TiTaMnRu in P4mm, No. 99
functional: r²SCAN
elastic modulus c11: 472 GPa
elastic modulus c12: 119 GPa
elastic modulus c13: 122 GPa
elastic modulus c33: 466 GPa
elastic modulus c44: 91.0 GPa
elastic modulus c66: 98.5 GPa

Na2MnGeO4 in Pc, No. 7
functional: r²SCAN+U
compression modulus: 73 GPa

Tl3Bi3NpS8 in R-3m, No. 166
functional: r²SCAN+rVV10
splitting between the top valence band and the next same-spin band: 0.25 eV

zirconium triselenide in Cmcm, No. 63
functional: GW (G0W0 from r²SCAN)
calculated band-gap energy: 1.23 eV
experiment: ZrSe3 (ZrSe3 type, P21/m): optical gap 1.2 eV (optical absorption)

rubidium hexafluororuthenate(V) in R-3m, No. 166
functional: r²SCAN shifted to the HSE06 gap
index of refraction at 589 nm for light polarized perpendicular to the c-axis: 1.65
index of refraction for c-polarized light (589 nm): 1.66

Ca2GdSbO6 in Pc
functional: r²SCAN
saturation magnetization: 0.62 T

RbSnF3 in Pmmn, No. 59
functional: r²SCAN+rVV10
formation enthalpy: -2.73 eV per atom

Cu2MnSnTe2Se2 in C2, No. 5
functional: r²SCAN+rVV10
band center ε_4p − E_VBM of occupied Se states: -3.79 eV